r²SCAN+D4 run on zavaritskite (BiOF) (P4/nmm) finished: net spin moment = 0.0 μ_B/atom
r²SCAN run on Li2RhIr (P-3m1, no. 164), face: (0 0 1) finished: A({001})/A_total from the Wulff construction = 21 %
r²SCAN run on BaNi12Be6 (R-3m) finished: calculated density = 6.99 g/cm3, energy relative to the most stable decomposition products = 177 meV per atom, cohesive energy Ec = 4.36 eV atom⁻¹, DOS at the Fermi level = 0.52 per eV per atom
G0W0 from r²SCAN run on CdAlBSe4 (I-4, no. 82) finished: lowest direct r2SCAN+G0W0 bandgap = 3.34 eV, offset of the smallest direct gap above the band gap in G0W0 starting from r2SCAN = 0.00 eV
LDA run on HfVCrGa4 (P4/nmm, no. 129), compare: elements finished: LDA equilibrium volume = 14.10 Å³/atom, E_f (LDA) = -0.317 eV atom⁻¹, largest atomic magnetic moment in the local density approximation = 0.00 Bohr magnetons
r²SCAN run on ferroelastic lead(II) phosphate finished: highest hole effective mass in any crystal direction = 3.94 m_0, splitting between the top two valence bands at the VBM = 0.26 eV, minimum interband spacing to the next-higher band over near-edge electron states = 0.07 eV, minimum energy spacing between the highest and second-highest valence bands near the band edge = 0.01 eV, energy separation between the CBM and the opposite-spin conduction band edge = 0.00 eV, depth of the highest opposite-spin valence state below the valence band maximum = 0.00 eV
r²SCAN run on Pd2P (P-62m, no. 189) finished: ΔHf = -0.4 eV atom⁻¹
r²SCAN run on ZrSBr (F-43m, no. 216) finished: net spin moment = 0.0 μ_B/atom
r²SCAN run on Zn6S5 (I-4m2, no. 119) finished: net spin moment = 0.0 μ_B/atom
HSE06 run on PbHgF6 (R-3, no. 148) finished: calculated smallest direct gap = 3.11 eV
r²SCAN+rVV10 run on lithium borocarbide (P6_3/mmc, no. 194), (0001) slab finished: work function = 1.9 eV
PBE run on La3ThN4 (P4/mmm, no. 123), (001) slab finished: surface formation energy = 0.7 J m⁻²